First-principles data

## Sc-doped wurtzite AlN with Sc on 8.33% of cation sites, (0001) film at -2% biaxial strain, one quasi-random Al44Sc4N48 cell
HSE06 on r²SCAN+rVV10 geometries results
remark: this method missed its lab check
calculated band gap (counting any defect levels): 5.83 eV

## O vacancy in a Ti3AlC(001)/monoclinic HfO2(001)/Ti3AlC(001) stack, 2.0 Å from the electrode's outer plane at interface 2, at a site bonded to 1 Al + 2 Hf, 7.5×10¹³ per cm²
GGA-PBEsol results
remark: one site in one model
number of electrons the electrode gains from the defect, from Bader analysis: 0.60

## β-trisilicon tetranitride, silicon-site boron (B_Si), in its lowest form at each charge
HSE results
remark: the supercell may bias an open shell's anisotropy; not checked against measurements
minimum principal component of the elastic dipole tensor for q = 0 (positive = expansive): -15.7 eV
intermediate eigenvalue of the elastic dipole tensor in charge state 0 (positive for lattice expansion): -8.8 eV
highest principal component of the elastic dipole tensor, P_max (charge state 0, positive for expansion of the host): -7.3 eV

## 2-atom Ir cluster on bare W-terminated WC(0001), lowest flat-lying form
r²SCAN+rVV10 results
minimum intra-cluster Ir-Ir bond length: 2.79 Å
nearest-neighbour distance to surface W: 2.46 Å
cluster charge by Bader (QTAIM) partitioning: -1.58 e
μ_spin(cluster), Hirshfeld: 0.0 Bohr magnetons
binding energy of the cluster to the surface, relative to the free cluster in the same frozen geometry (positive if bound): 12.18 eV

## neutral Zn atom interacting with a neutral As atom in vacuum, lowest electronic state found, relative to the separate atoms
scalar-relativistic r²SCAN results
remark: not checked against measurements
interaction energy ΔE_int at 0.25 Å: 10094.7 eV
interaction energy ΔE_int at 0.3 Å: 6662.7 eV
interaction energy ΔE_int at 0.35 Å: 4401.8 eV
interaction energy ΔE_int at 0.4 Å: 3005.6 eV
interaction energy ΔE_int at 0.45 Å: 2139.0 eV
interaction energy ΔE_int at 0.5 Å: 1564.8 eV

## neutral Ne atom interacting with a neutral Tc atom in vacuum, lowest electronic state found, relative to the separate atoms
scalar-relativistic PBE0 results
remark: not checked against measurements
interaction energy ΔE_int at 0.2 Å: 8125.4 eV
interaction energy ΔE_int at 0.25 Å: 5039.4 eV
interaction energy ΔE_int at 0.3 Å: 3280.1 eV
interaction energy ΔE_int at 0.35 Å: 2239.6 eV
interaction energy ΔE_int at 0.4 Å: 1595.3 eV
interaction energy ΔE_int at 0.45 Å: 1170.5 eV

## amorphous SiO2 with 4.1×10¹⁴ OH/cm², bis(ethylcyclopentadienyl)ruthenium adsorbed on a full inhibitor layer of methanesulfonic acid (bound by MeSO3H + OH* → CH3SO3* + H2O; 3.4 per nm²), 1.45 nm² cell, gas at 10 Pa
transition-state theory on HSE06-D3(BJ)//r²SCAN+rVV10 results
remark: not checked against measurements; one patch of a glass that a learned potential made; the slab has a lower form; with estimated vibrations
base-10 logarithm of the equilibrium fractional coverage of the intact adsorbate at 250 °C, without reactions: -7.1

## CrCl2(OH)2(H2O)2⁻ (aq), octahedral, quartet
B3LYP-D4/C-PCM with 12 explicit outer waters results
Cr–Cl bond length (avg.): 2.396 Å
⟨r(Cr–O_OH)⟩: 1.941 Å
average Cr–O distance to the coordinated water molecules: 2.081 Å
total number of HBs donated to the outer solvating waters: 4
number of H-bonds accepted from outer-shell waters: 6